First-principles data

At the r²SCAN+U level, CeTiF6 in Immm shows a saturation magnetization of 0.15 T.
According to r2SCAN meta-GGA, K₃LiPb₃O₈ in R3̄m has an energy separation between the two highest valence bands of 0.00 eV.
At the r²SCAN+U level, AlTi₂O₄ in I4̄ shows a Vzz(Ti) of 3.92 ×10²¹ V/m², an asymmetry parameter η of the Ti EFG tensor of 0.82, an absolute value of the nuclear quadrupole coupling constant of titanium of 23.4 MHz and a Ti NQR frequency ν_NQR (highest line) of 4.65 MHz.
At the r²SCAN+SOC level, Rb2NaGaBi2 in Ibam shows a spin-orbit-induced spin splitting in the valence band of 0.00 meV, a coefficient α of the SOC-induced valence-band spin splitting of 0.00 eV Å, a conduction-band spin splitting of 0.00 meV and a CB spin-splitting coefficient α of 0.00 eV Å.
According to HSE06 hybrid DFT, CsZnBe₂F₈ in R3̄ has a calculated band gap of 0.56 eV.
At the r²SCAN+rVV10 level, BaGa₂GeS₆ in C2/c shows a volume per atom of 25.5 Å³/atom.
At the r²SCAN+rVV10 level, GaSb₃Se₆ in Cmc2₁ shows a calculated lowest direct bandgap of 1.12 eV and a calculated electronic band gap Eg with SOC included of 0.98 eV.
According to r²SCAN shifted to the HSE06 gap, Ba2La2O5 in Pnma has a long-wavelength refractive index of 1.91, an ε∞ of 3.66, an optical constant n at 589 nm of 1.95, an optical birefringence (λ → ∞) of 0.011, a birefringence at 589 nm of 0.012 and a reciprocal dispersive power of 33.